r2SCAN gives the (110) surface plane of Nb₄Mo in I4/m, #87 (15.4 Å film) an electronic density of states near the Fermi level (within about 0.2 eV) of 0.993 states/eV per atom.
vdW-DF2 gives the (112̄0) surface plane of Co₂PdNi in P6̄m2, #187 (5.1 Å film) an electronic density of states near the Fermi level (within about 0.2 eV) of 1.341 states/eV per atom, a DOS spin polarization near EF of -79.93 % and a maximum site-projected spin moment of 1.934 μB.
HLE17 gives the (110) surface plane of NiAl₅ in P4/mmm, #123 (9.9 Å film) an electronic density of states near the Fermi level (within about 0.2 eV) of 0.377 states/eV per atom.
r2SCAN+SOC gives LaRu2B2 in Fddd an electronic density of states near the Fermi level (within about 0.2 eV) of 0.404 states/eV per atom.